Calculated properties

When the vacancy–magnesium complex (V_O–Mg_Al) in θ-Al2O3 [C2/m] (charge 0, spin 1/2, on the O site with 3 Al at a mean 1.83 Å and the Al site with 6 O at a mean 1.93 Å, about C1 symmetry, nucleus: O with 3 Al at 1.74 to 1.89 Å, 1.74 Å from the atom with the most spin, the lower in isotropic coupling's size of 2 such) is calculated with HSE06 (remark: this charge is never the stable one), the smallest-magnitude principal value of the ¹⁷O hyperfine tensor is -24.8 MHz, the intermediate-magnitude principal value of the ¹⁷O hyperfine tensor is -25.2 MHz, the ¹⁷O principal hyperfine coupling constant (largest in magnitude) is -43.5 MHz and the core-polarisation term of the isotropic ¹⁷O HFCC is 4.36 MHz.
We ran HSE06 on the vacancy–sulfur complex (V_Hf–S_O) in monoclinic HfO2 (charge -1, spin 1/2, on the O site with 3 Hf at a mean 2.08 Å, about C1 symmetry, nucleus: O with 3 Hf at 2.05 to 2.10 Å, 2.76 Å from the atom with the most spin) (remark: this charge is never the stable one) and found that its smallest-magnitude principal value of the ¹⁷O hyperfine tensor is -5.01 MHz, its intermediate-magnitude principal value of the ¹⁷O hyperfine tensor is -5.08 MHz, its ¹⁷O principal hyperfine coupling constant (largest in magnitude) is -10.8 MHz and its core-polarisation term of the isotropic ¹⁷O HFCC is 1.26 MHz.
We ran HSE06 on the germanium–calcium complex (Ge_Ga–Ca_Ga) in β-Ga2O3 [C2/m] (charge +1, spin 1/2, on the Ga site with 4 O at a mean 1.84 Å and the Ga site with 6 O at a mean 2.00 Å, about C1 symmetry, nucleus: O with 2 Ga at 1.91 to 2.07 Å and 1 Ca at 2.31 Å, with the most spin) and found that its smallest-magnitude principal value of the ¹⁷O hyperfine tensor is 71.1 MHz, its intermediate-magnitude principal value of the ¹⁷O hyperfine tensor is 74.3 MHz, its ¹⁷O principal hyperfine coupling constant (largest in magnitude) is -307 MHz and its core-polarisation term of the isotropic ¹⁷O HFCC is 107 MHz.
We ran HSE06 on the yttrium–niobium complex (Y_Zr–Nb_Zr) in m-ZrO2 (charge -1, spin 1/2, about C1 symmetry, nucleus: O with 3 Zr at 2.16 to 2.27 Å and 1 Nb at 2.17 Å, 2.17 Å from the atom with the most spin) and found that its smallest-magnitude principal value of the ¹⁷O hyperfine tensor is 4.13 MHz, its intermediate-magnitude principal value of the ¹⁷O hyperfine tensor is -4.43 MHz, its ¹⁷O principal hyperfine coupling constant (largest in magnitude) is 5.05 MHz and its core-polarisation term of the isotropic ¹⁷O HFCC is 1.02 MHz.